Calculated properties

Within r2SCAN meta-GGA, Sr2BiGaO5 (Cmc21) is found to have an average Bader charge of Sr of 1.60 e, an average Bader charge of Bi of 1.78 e, an average Bader charge of Ga of 1.84 e and an average Bader charge of O of -1.36 e.
Co2Al3Si (Fd-3m) was studied in r2SCAN meta-GGA, where its average Bader charge of Co equals -2.53 e, its average Bader charge of Al equals 1.82 e and its average Bader charge of Si equals -0.40 e.
Within r2SCAN meta-GGA, YbAu3Al7 (R-3c) is found to have an average Bader charge of Yb of 1.47 e, an average Bader charge of Au of -3.64 e and an average Bader charge of Al of 1.35 e.
Within r2SCAN+rVV10, BiIn2AlSe6 (C2/c) is found to have an average Bader charge of Bi of 1.18 e, an average Bader charge of In of 1.17 e, an average Bader charge of Al of 2.20 e and an average Bader charge of Se of -0.95 e.
Within r2SCAN meta-GGA, BaPd2Ga5 (Immm) is found to have an average Bader charge of Ba of 1.24 e, an average Bader charge of Pd of -0.96 e and an average Bader charge of Ga of 0.13 e.
Li8GeO6 (P63cm) was studied in r2SCAN meta-GGA, where its average Bader charge of Li equals 0.88 e, its average Bader charge of Ge equals 2.38 e and its average Bader charge of O equals -1.57 e.
Within r2SCAN meta-GGA, FePt4 (C2) is found to have an average Bader charge of Fe of 0.99 e and an average Bader charge of Pt of -0.25 e.
CaLa4Ru2 (P21/m) was studied in r2SCAN meta-GGA, where its average Bader charge of Ca equals 1.11 e, its average Bader charge of La equals 0.73 e and its average Bader charge of Ru equals -2.02 e.